crystal, space group, system, functional, remark, result
O₄Rb₂W, Pnma, (111) surface plane, r²SCAN, perhaps lowered by a distortion, surface formation energy 0.27 J m-2
V2SiO5, P-1, "temperature: 300, grain: 20", r²SCAN, -, "four-phonon contribution to the total scattering rate of heat-carrying phonons at 300 K (BTE, r2SCAN) 2.5 %; phonon MFP at 50% of cumulative κL at 300 K from the Boltzmann transport equation with r2SCAN 76.1 nm"
OSc₂Se₂, Pnma, -, HSE, -, computed lowest direct bandgap 2.37 eV; ρ_calc 4.45 g/cm^3; energy relative to the most stable decomposition products 32 meV/atom
SrRh2, Fd-3m, -, r²SCAN, -, maximum on-site magnetic moment 0.29 μ_B; magnetization 0.11 T; modulus of the electron spin polarization P(EF) 34 %; energetic preference for ferromagnetism over the lowest-lying alternative ordering 9 meV per magnetic atom
CoFeS₄, P2₁/c, -, r²SCAN, -, maximum on-site magnetic moment 1.10 μ_B; magnetization 0.14 T; modulus of the electron spin polarization P(EF) 100 %; energetic preference for ferromagnetism over the lowest-lying alternative ordering 18 meV per magnetic atom
Li₂O₅SiTi, Pnma, -, HSE, -, computed lowest direct bandgap 5.53 eV
Cd2MnS3, Cm, -, r²SCAN, -, modulus of rigidity 17 GPa; E 47 GPa
Al₂GeSe, I4̄2d, -, "a thermal average over PBEsol's bands (fitted to HSE06's, with spin-orbit coupling)", -, hole conductivity effective mass (HSE06 bands) 0.637 m_0
N₂V₃, R3̄c, -, r²SCAN, -, "phonon-limited resistivity at 300 K along the most conductive direction (r2SCAN, with any spin-orbit correction) 52.96 uOhm cm"
Ca₂O₆SbSc, P2₁/c, (010) surface plane, r²SCAN, -, surface formation energy 1.52 J m-2
B₂BaO₆Pb, R3̄, -, "r2SCANh, of the electrons alone, at long wavelengths", -, birefringence Δn 0.163; index of refraction 1.826
Ba₄O₁₀Zr₃, I4/mmm, -, r²SCAN, -, "κL along a at 300 K (BTE, r2SCAN) 3.54 W/mK; lattice thermal cond. κ_latt ∥ b (T = 300 K, r2SCAN, Boltzmann eq.) 3.54 W/mK; κL along c at 300 K (r2SCAN-BTE) 2.06 W/mK; phonon MFP at 50% of cumulative κL at 300 K from the Boltzmann transport equation with r2SCAN 2.9 nm; average lattice thermal conductivity κL at 300 K without isotope scattering (Boltzmann transport equation, r2SCAN) 3.06 W/mK; four-phonon contribution to the total scattering rate of heat-carrying phonons at 300 K (BTE, r2SCAN) 19.8 %"
F₆GeSr, R3̄, -, r2SCAN+rVV10, -, volume 14.1 Å^3/atom
Sb₃Te₆Y, P2₁/m, -, strained cells' stresses (r2SCAN+rVV10), -, longitudinal elastic constant cl (input to AMSET) 45 GPa
O₈SnZr₃, P2, (010) surface plane, r²SCAN, -, surface formation energy 1.39 J m-2
BaP₁₀Si₇, P1, -, r2SCAN+rVV10, -, volume 20.4 Å^3/atom
Tb2Fe14Ga3C2, C2/m, -, "r2SCAN+DMFT at 600 K with a fixed double counting, paramagnetic, from the conductivity under 0.5 eV", -, "ħω_p (DMFT, σ(ω) integrated from 0 to 0.5 eV) 3.95 eV"
O₅Sc₆, C2/m, -, "r2SCAN, harmonic", -, "frequency of the lowest-lying optic mode at the Brillouin-zone centre (r²SCAN, imaginary taken as negative) 168 1/cm; r2SCAN frequency of the highest-lying Γ phonon before the LO-TO correction 465 1/cm; minimum r2SCAN phonon frequency at cell-doubling zone-boundary points (negative if imaginary) 106 1/cm; r²SCAN minimum phonon frequency (negative if imaginary, otherwise set to 0) 0 1/cm; max. phonon freq. (r2SCAN) 465 1/cm; r²SCAN mean phonon frequency 303 1/cm"
Ni₉Sb₂Si, P3̄m1, -, r²SCAN, -, ΔEf -0.18 eV per atom
Hf₃N₂Sc, P3̄m1, -, r²SCAN, -, net spin moment 0.00 Bohr magnetons per atom
AsInSeZn, R3m, -, HSE06+D3, -, ΔEf -0.51 eV per atom
CsErTe₃Zn, Cmcm, -, r²SCAN, -, ΔEf -1.31 eV per atom
GeSr₄Zn₃, Pmm2, -, r²SCAN, -, ΔEf -0.34 eV per atom
GdAlO3 perovskite, Pnma, "temperature: 300, grain: 20", Boltzmann equation in r2SCAN, -, "mean ratio of phonon line width to phonon frequency at 300 K (DFT-BTE, r2SCAN) 1.77 %; ratio of coherence conductivity κc to total lattice thermal conductivity κL at 300 K (BTE with the r2SCAN functional) 6.56 %"
Co4Al3Ge, Pmmm, -, r²SCAN, -, "solar absorptivity of a planar surface 49 %; T_vis (daylight, 10 nm thick film) 30 %; negative of the ratio of the real to the imaginary part of the permittivity at 532 nm 0.00; optical reflectance for 532 nm light 44 %"
GaSbS4, P2/m, -, vdW-DF3-opt2, -, ΔEf -0.30 eV per atom
MnO₄V, Cmcm, "temperature: 300, grain: 50", r2SCAN+U+rVV10, -, r2SCAN+U BTE 4ph share of heat-carrying phonon scattering at T = 300 K 3.7 %; mean free path at which the normalized cumulative κph reaches 0.5 at 300 K in r²SCAN+U BTE calculations 18.1 nm; κL(50 nm grains)/κL(bulk) at 300 K in r2SCAN+U+vdW 66.0 %
Ga₆S₇, P2₁/m, -, HSE, -, computed bandgap energy 1.21 eV
LaN₃O₃SrTa₂, Cm, temperature: 300, Boltzmann equation in r2SCAN, -, "direction-averaged lattice contribution to the thermal conductivity at 300 K from Boltzmann transport theory at the r2SCAN level 4.56 W/mK; smallest principal value of the lattice thermal conductivity tensor at 300 K calculated with the r²SCAN functional 3.66 W/mK; max/min LTC anisotropy at 300 K (DFT-r2SCAN + BTE) 1.38; mean ratio of phonon line width to phonon frequency at 300 K (DFT-BTE, r2SCAN) 2.76 %; ratio of coherence conductivity κc to total lattice thermal conductivity κL at 300 K (BTE with the r2SCAN functional) 11.09 %"
CaTi2O5, Pmmn, "temperature: 300, mass of: Ca, mass: 207.2", "Boltzmann equation in r2SCAN, with Ca's mass set to 207.2", -, "κl,avg (300 K, BTE, r2SCAN, mass of one element modified) 4.47 W/mK; phonon thermal conductivity κph in the highest-κ direction at 300 K, from the Boltzmann equation with r2SCAN and a modified mass for one element 6.23 W/mK; lattice thermal conductivity along the least conductive direction at 300 K (BTE, r2SCAN, one element's atomic mass modified) 3.53 W/mK; κ_lat anisotropy ratio (max/min) at 300 K from the r2SCAN phonon BTE with mass substitution on a single element 1.77; r2SCAN BTE isotope-pure κph at T = 300 K, averaged over directions, with one element assigned a different mass 4.51 W/mK; average phonon linewidth-to-frequency ratio at 300 K from the r2SCAN Boltzmann transport equation with the mass of one element modified 2.43 %"
ordered ZnTe₀.₂₅S₀.₇₅, Pmn2₁, -, "AMSET without the carriers' screening of phonons (r2SCAN's bands fitted to HSE06's, with spin-orbit coupling)", -, "AMSET hole drift mobility at T = 600 K 10 cm² V⁻¹ s⁻¹; AMSET-calculated p-type power factor maximized over carrier concentration at 600 K 5.7 μW/(cm K²); S (AMSET, p = 10¹⁹ cm⁻³, T = 600 K) 382 uV/K; maximum p-type thermoelectric figure of merit at 600 K (assumed κL) 0.26; hole mobility μh at 600 K along the second-highest-mobility axis (AMSET) 6 cm² V⁻¹ s⁻¹; polar optical phonon scattering rate of holes in the pure crystal at 600 K 177.9 per ps"
AgLaO₂, R3̄m, -, Boltzmann equation in r2SCAN, -, "ratio of coherence conductivity κc to total lattice thermal conductivity κL at 300 K (BTE with the r2SCAN functional) 1.37 %; max/min LTC anisotropy at 300 K (DFT-r2SCAN + BTE) 1.20; smallest principal value of the lattice thermal conductivity tensor at 300 K calculated with the r²SCAN functional 7.70 W/mK; mean ratio of phonon line width to phonon frequency at 300 K (DFT-BTE, r2SCAN) 2.65 %; direction-averaged lattice contribution to the thermal conductivity at 300 K from Boltzmann transport theory at the r2SCAN level 8.21 W/mK"